Simulation summary

Formula; Case; Functional; Remark; Result
surface reaction between Al(CH3)3* and MoF6* giving Al(CH3)3F* and MoF5* on molybdenum (111); -; optB88-vdW//rev-vdW-DF2; this method puts whole depositions too far uphill; energy of reaction with all species adsorbed separately -1.28 eV
the reaction AlH(CH3)2* → AlH(CH3)* + CH3* on Al-terminated RuAl(100) precovered with 2.5 acac per nm²; 1.61 nm² cell, acac: acetylacetonate; r2SCAN+rVV10//rev-vdW-DF2; this method puts whole depositions too far uphill; energy of reaction with all species adsorbed separately -0.66 eV
otherwise clean Si(001)-2×1 with an in-plane strain of +1.5%; "reaction SiH2Cl* → SiHCl* + H* (decomposition of an adsorbed fragment; the group's H moves to a surface Si atom that is two bonds from its site) at the two atoms of one dimer (Si-SiH2Cl and Si-Cl), 2.44 nm² cell"; HSE06-D3(BJ)//r2SCAN+rVV10; "not checked against measurements; a bare dimer is flat rather than buckled in some state; on this stretched face a flat dimer may be lower; the reference surface relaxed to a lower form"; best-site reaction energy to the product, among the sites sampled -0.83 eV
otherwise uncovered germanium (001) surface with 2×1 periodicity; "reaction AsH* → As* + H* (decomposition of an adsorbed fragment; the group's H moves to a surface Ge atom that is two bonds from its site) bridging the two atoms of one dimer (Ge and Ge), 2.56 nm² cell"; HSE06-D3(BJ)//r2SCAN+rVV10; not checked against measurements; ΔE_rxn 0.58 eV
clean (1-102) face of α-phase Al2O3; "etch step *OH + *OH → *O + H2O(g) (H2O forming from OH and a neighbouring OH; once the site has reacted with 2 HF), 1.22 nm² cell"; rev-vdW-DF2//r2SCAN+rVV10; "not checked against measurements; the initial surface may have a lower form; the product is barely a minimum"; ΔE (adsorbed products, before desorption) 1.53 eV
amorphous SiBCN with 8% H (modelled as Si28B24N54C8H10); reaction B-C + CH3OH → B-OCH3 + H-C of one molecule with one B-C bond, at one 1.64 Å bond picked for a low transition state, with the attacked B bonded to 1 N and 2 C, and the leaving C to 2 B and 2 Si at angles of 91°, 117° and 121° to the bond; rev-vdW-DF2 on r2SCAN+rVV10 geometries; "the same calculation in r2SCAN+rVV10 missed its lab check on reaction energies; the glass is a bond-switching model; this glass's gap and easiest reactions may be those of defects; the molecule splits at another bond first"; E(product) − E(empty glass) − E(free molecule) -1.81 eV
Si36O75H6 model of amorphous SiO2 with a 1:6 OH-to-Si ratio; reaction Si-OH + CH3OH → Si-OCH3 + H2O of one molecule with one Si-OH bond, mean over 3 typical bonds; r2SCAN+rVV10; "this method missed its lab check on reaction energies; the glass is a bond-switching model"; overall reaction energy from the separated molecule and glass to the reacted glass and gaseous by-product (negative if exothermic) 0.10 eV
β-Si3N4(0001) with 6.0 NH2 and 6.0 NH per nm²; "reaction N-SiHCl2* + NH2 → N-SiHCl(NH2)* + Cl (ligand's substitution by a radical; following N-H* + SiHCl3 → N-SiHCl2* + HCl; the grafted Si is bonded to one NH of the surface), 1.50 nm² cell"; HSE06-D3(BJ)//r2SCAN+rVV10; not checked against measurements; reaction energy ΔE, separated reactants → separated products 0.16 eV
the reaction HCHO* → HCO* + H* on Ru(0001) precovered with 1.3 hfac per nm²; 1.59 nm² cell, hfac: hexafluoroacetylacetonate; RPBE//rev-vdW-DF2; not checked against measurements; energy of reaction with all species adsorbed separately -0.35 eV
SiF2I2(a) → SiFI2(a) + F(a) on Ti5Si3(0001)-Si/Ti; -; RPBE//rev-vdW-DF2; "not checked against measurements; the program warned about an electronic state; an adsorbate has partly split"; energy of reaction with all species adsorbed separately -1.43 eV
m-ZrO2(-111) surface hydroxylated with 4.5 bridge-bonded OH per nm²; "reaction O-Zr(C5H5)(NMe2)2* + O3 → O-Zr(C5H5)(NMe2)(NMeCH2-OOOH)* (oxidant's insertion; following O-H* + ZrCp(NMe2)3 → O-Zr(C5H5)(NMe2)2* + HNMe2; the grafted Zr is bonded to two O of the surface), 1.33 nm² cell"; r2SCAN+rVV10; "not checked against measurements; other bonds change too"; product energy referenced to the separated reactants -2.75 eV
reaction Ir(cod)(Cp)* + O* → Ir(cod)* + cyclo[CH(O)CHCHCHCH]* on Ir(211); cod: 1,5-cyclooctadiene; RPBE//rev-vdW-DF2; "this method puts whole depositions too far uphill; an adsorbate's ring lies on the surface, and has nearly left its metal"; energy of reaction with all species adsorbed separately -1.07 eV
dissociation of adsorbed CH2CHCCH into adsorbed CHCHCCH and H on Rh(100); -; r2SCAN+rVV10//rev-vdW-DF2; not checked against measurements; energy of reaction with all species adsorbed separately -0.18 eV
the reaction CHNHC* → CHNC* + H* on Co/Si-terminated CoSi2(110); -; optB88-vdW//rev-vdW-DF2; not checked against measurements; energy of reaction with all species adsorbed separately 0.35 eV
otherwise clean (110)-oriented InAs surface; reaction H* + H* → H2(g) (recombinative desorption) at two bonded surface atoms (In-H and As-H), 1.57 nm² cell; HSE06-D3(BJ)//r2SCAN+rVV10; not checked against measurements; "energy change of reaction, final state = separated products 0.00 eV; ΔE(ads. products), pre-desorption reaction energy -0.12 eV; E_des of the gaseous product 0.11 eV"
the reaction C2H6* → 2 CH3* on Al/Cu-terminated θ-CuAl2(101); -; RPBE//rev-vdW-DF2; not checked against measurements; energy of reaction with all species adsorbed separately 0.23 eV